r2SCAN with a full core hole run on low-density amorphous InGaZnO4 (5.24 g/cm³), O atom (neighbours Zn at 1.89 Å (which has 4 O), In at 2.02 Å (5 O), In at 2.09 Å (5 O)), undefected host, quenched structure no. 3, broadening width 1 eV, energies corrected to reproduce the experimental peak in ZnO (remark: such values missed their lab check; a learned potential made the glass) finished: leading-edge position of the O K-edge XAS at σ_abs = 0.25 Mb = 531.20 eV, centroid energy of the O K-edge absorption spectrum between 528 and 548 eV = 538.46 eV, X-ray absorption peak energy E_p (O K edge, 1st of 4 peaks) = 533.0 eV, O K-edge absorption peak energy (2nd of 4 peaks) = 537.5 eV, O K-edge photoabsorption peak location (no. 3 of 4) = 542.3 eV, photon energy of the 4th of 4 absorption maxima at the oxygen K edge = 547.0 eV